Simulation summary

1. an extra Co atom in porous organosilicate glass (SiCOH) with two methyl groups to three Si, charge 0, mean over cells' lowest sites: r2SCAN+rVV10 on r2SCAN geometries (remark: not checked against measurements; the glass is a bond-switching model) solution energy (against bulk Co) 3.41 eV, solution energy (against a free Co atom) -1.49 eV
2. InGaZnO4 [P2/m], Al on Ga's site next to a vacancy of O, with its cations ordered, on the O site with 1 Ga + 3 In neighbours at a mean 2.15 Å, net spin 0 μB at charge +2 and 1 μB at charge +1: HSE06 hybrid DFT (remark: one charge is never the lowest (negative U); the pair isn't bound at some charges; such energies were too low in their lab check) vertical photoionization energy (electron release from charge +1) 1.09 eV, vertical emission energy if radiative (hole capture at charge +1) 1.93 eV
3. bare ruthenium(0001), reaction RuO4 → RuO3* + O* at a full inhibitor layer of ethanol (bound by EtOH → C2H5O* + ½ H2; 5.7 per nm²), 1.57 nm² cell, gas at 10 Pa: transition-state theory on optB88-vdW//r2SCAN+rVV10 (remark: not checked against measurements; a higher saddle may lie on the way; from a constrained structure, not a true saddle; its electronic state is in doubt; the adsorbed precursor is ionized, so this holds only at about one per cell; the inhibitors move aside, over an unknown barrier; with estimated vibrations) log10 of the net rate per site in s⁻¹, ignoring competing reactions (150 °C) 4.3, log10 of the net rate per site in s⁻¹, ignoring competing reactions (250 °C) 4.3, log10 of the net rate per site in s⁻¹, ignoring competing reactions (350 °C) 4.2
4. (0001)-oriented α-quartz (SiO<sub>2</sub>) with 9.7 × 10¹⁴ geminal surface hydroxyls per cm², etch step (*O)2SiF(OH) + HF(g) + NH3(g) → (*O)2SiF2 + H2O(g) + NH3(g) (HF replacing OH, with NH3 as the proton's relay), 1.44 nm² cell: HSE06-D3(BJ)//r2SCAN+rVV10 with a CCSD(T) cluster correction (remark: r2SCAN+rVV10 missed its lab check on barriers; a higher saddle may lie on the way; a lower adsorbed state, with the proton already passed, may exist; a proton is already shared or passed in the adsorbed state; the saddle covers only a later part of the step; the saddle may be that of another motion) activation barrier (from the adsorbed state) 0.46 eV, overall barrier (largest rise from any state to a later one, desorption included) 1.10 eV
5. gas-phase reaction HfCp2Cl2 + H2O → HfCpCl2(OH) + CpH: transition-state theory on CCSD(T)//PBE0-D3(BJ) (remark: not checked against measurements; the barrier from the reactants' complex may be much higher) log10 of the rate per molecule in s⁻¹ under 100 Pa of the co-reactant (200 °C) -7.4, log10 of the rate per molecule in s⁻¹ under 100 Pa of the co-reactant (300 °C) -5.6, log10 of the rate per molecule in s⁻¹ under 100 Pa of the co-reactant (400 °C) -4.4
6. adsorbed CH<sub>3</sub>CNHCH<sub>2</sub> on Ni/Si-terminated NiSi(111): rev-vdW-DF2 net Bader charge on the adsorbate -0.92 e, work function change on adsorption (one adsorbate per 1.16 nm²) -1.16 eV, highest harmonic wavenumber of the adsorbate 3381 cm-1
7. a-SiN:H with 20 at.% H (Si<sub>44</sub>N<sub>62</sub>H<sub>26</sub> model), reaction Si-N + CH3OH → Si-OCH3 + H-N of one molecule with one Si-N bond, mean over 3 typical bonds: rev-vdW-DF2 on r2SCAN+rVV10 geometries (remark: the same calculation in r2SCAN+rVV10 missed its lab check on reaction energies; the glass is a bond-switching model; many such bonds gave no path; at some sites the attacked bond doesn't fully break; at some sites it includes a lasting rearrangement of the glass) reaction energy (from the free gas and the empty glass, negative if favourable) 2.23 eV
8. the gas-phase dissociation BeO⁻ → Be + O⁻: ωB97M-V//ωB97X-D3(BJ) (remark: not checked against measurements) dissociation energy at 0 K 5.05 eV
9. sapphire (aluminum(III) oxide), Ta dopant on an Al site, charge +2, no free-carrier scattering, 1e20 defects/cm³: r2SCAN + T-matrix and Boltzmann transport (remark: this method missed its lab check on dopants that give free carriers; the defect's scattering is probably a little low; may not be converged in the phonon mesh) lattice thermal conductivity at 300 K (perpendicular to c) 25.2 W/(m K), lattice thermal conductivity at 300 K (along c) 26.0 W/(m K)
10. disilicon dinitride oxide [Cmc2<sub>1</sub>, orthorhombic], defect pair of a C dopant on a N site and a N-site vacancy, charge +3, spin 1/2, about C1 symmetry, nucleus: Si with 1 O at 1.61 Å and 3 N at 1.71 to 1.74 Å, 4.43 Å from the atom with the most spin: r2SCAN on HSE06 geometries net spin on the atom (in its Voronoi cell) 0.002 electrons
11. 2H-tungsten(IV) selenide, Ca dopant on a W site: DD-RSH-CAM zero phonon line (hole capture at charge -2) 1.08 eV, relaxation energy (hole capture at charge -2) 0.03 eV, emission peak if radiative (hole capture at charge -2) 1.05 eV, emission width at 300 K (hole capture at charge -2) 0.09 eV
12. unsupported 2-cation-layer HfO<sub>2</sub> (001) slab cleaved from the monoclinic P21/c phase, bare: HSE06 on r2SCAN+rVV10 geometries (remark: not checked against measurements; it may have no barrier to the lower form; only metastable; the k-mesh can miss a band edge) electron affinity (from the bulk band edge, face with the higher vacuum level) 2.50 eV, electron affinity (from the bulk band edge, face with the lower vacuum level) 2.49 eV
13. Si<sub>2</sub> adspecies on the Al termination of CuAl<sub>2</sub>(001) (theta phase): optB88-vdW//rev-vdW-DF2 (remark: the same calculation in rev-vdW-DF2 missed its lab check; some starts fell apart, so it may be short-lived) formation energy (against SiH4(g) and H2(g)) -0.07 eV
14. the gas-phase dissociation RhCl(CO)⁺ → RhCl + CO⁺: ωB97M-V//ωB97X-D3(BJ) (remark: not checked against measurements) dissociation energy at 0 K 6.81 eV
15. AlN(10-10), with one OH on each top Al and one H on each top N, after adsorbing 8.6 HCl per nm², 0.93 nm² cell: r2SCAN+rVV10 (remark: a rebuilt layer, which a real surface needn't reach; the starting surface has a lower form) mean Bader charge (added Cl held by hydrogen bonds alone) -0.75 e
16. Ti at the Σ19 (116)[1-10] symmetric tilt grain boundary in bcc Mo, substituting on the most compressed Mo site, one solute atom per 0.61 nm²: r2SCAN meta-GGA (remark: this method missed its lab check) segregation energy from a substitutional site in bulk Mo (negative if bound) 0.31 eV
17. gas-phase dissociative ionization e⁻ + [AlMe2Cl]2 → AlMe2Cl⁺ + AlMe2Cl + 2 e⁻: ωB97M-V//ωB97X-D3(BJ) (remark: not checked against measurements) thermochemical threshold energy at 0 K 10.82 eV
18. gas-phase reaction Rh(MeCp)(chd) → Rh(cyclo[CH2CHCHCHCHCH]) + cyclo[C(CH3)CHCH2CHCH], chd: 1,3-cyclohexadiene: PBE0-D3(BJ) magnitude of the transition state's imaginary frequency 1496 cm-1, C-H distance in the transition state (breaking bond) 1.362 Å, Rh-C distance in the transition state (breaking bond) 2.813 Å, C-H distance in the transition state (forming bond) 1.408 Å
19. reactant complex (RC) for Al(CH<sub>3</sub>)<sub>3</sub> + SiH(OSiH<sub>3</sub>)<sub>3</sub> → AlH(CH<sub>3</sub>)<sub>2</sub> + Si(CH<sub>3</sub>)(OSiH<sub>3</sub>)<sub>3</sub> in the gas phase, singlet; second reactant: a molecular model of a hydride; surface modeled: silica: ωB97X-D3(BJ) Si-C distance (bond that the reaction forms) 3.27 Å, Si-C Mayer bond order (bond that the reaction forms) 0.07
20. 2×1-reconstructed Si(001) with rebonded SB steps, otherwise H-terminated, reaction SiHCl3(g) → SiHCl2* + Cl* (dissociative adsorption) at the two atoms of the upper terrace's last dimer (bare Si and bare Si), 4.73 nm² cell: r2SCAN+rVV10 (remark: a bare dimer is flat rather than buckled in some state) Si-Si distance at the transition state (a bond that the reaction forms) 3.11 Å, Cl-Si distance at the transition state (a bond that the reaction forms) 2.46 Å, Si-Cl distance at the transition state (a bond that the reaction breaks) 2.15 Å, lower bound on the transition state's imaginary frequency 111 cm-1
21. Ni<sub>2</sub>Al<sub>3</sub> [P-3m1, trigonal], Si dopant on a Ni site: DFT (PBEsol) (remark: not checked against measurements) formation energy relative to that of Si's most stable site (extreme Ni-rich limit, where a native defect costs no energy) 1.50 eV, formation energy relative to that of Si's most stable site (extreme Al-rich limit, where a native defect costs no energy) 0.00 eV, formation energy relative to that of Si's most stable site (chemical potentials midway between their two extremes) 0.73 eV
22. gas-phase dissociative ionization e⁻ + W(CO)4(CNMe) → W(CO)3(CNMe)⁺ + CO + 2 e⁻, CNMe: methyl isocyanide: PBE0-D3(BJ)//ωB97X-D3(BJ) (remark: not checked against measurements) thermochemical threshold energy at 0 K 9.33 eV
23. fluorinated anatase TiO<sub>2</sub>(101) at an F density of 10.3 per nm², reaction Ti(acac)3* + F* + Hacac(g) → Ti(acac)4* + HF(g) at a top Ti atom (originally bonded to 4 O and 2 F), 1.16 nm² cell: ωB97M-V//r2SCAN+rVV10 (remark: not checked against measurements; a state may be metastable; crowded by its periodic images) reaction energy of the ligand's uptake 0.67 eV
24. wurtzite GaN with Ca on 8.33% of the cation sites and Ti on 8.33% of the cation sites, stress-free, one quasi-random Ga40Ca4Ti4N48 cell: DFT-LDA (remark: not checked against measurements) longitudinal sound speed along c at open circuit 7.49 km/s